First-principles data

monoclinic ordered LaHf0.5Zr0.5TaO6 in Pc by r2SCAN → energy relative to the most stable decomposition products 2 meV atom⁻¹
monoclinic Pt4NiCo4 in C2/m by r2SCAN → volume 13.1 Å3/atom
rhombohedral Ca3TeO6 in R-3 by r2SCAN → K0 112 GPa
tetragonal Os6Ti7Li5(001) in P4/mmm by r²SCAN+rVV10 → γ_surf 0.52 J/m²
cubic AlCu4Zr(100) in F-43m by r2SCAN → γ_surf 1.80 J/m²
Rb2PdGeO4 in P42/m by HSE06 → calculated energy gap 3.21 eV
cubic Pd2Zr3LiN in Fd-3m by PBEsol → D_calc 7.82 g/cm3, energy relative to the most stable decomposition products 13 meV atom⁻¹, electronic DOS g(EF) 0.52 per eV per atom
orthorhombic HfCuKS3 in Cmcm by r2SCAN → D_calc 4.89 g/cm3, cohesive energy (E_coh) 4.81 eV/atom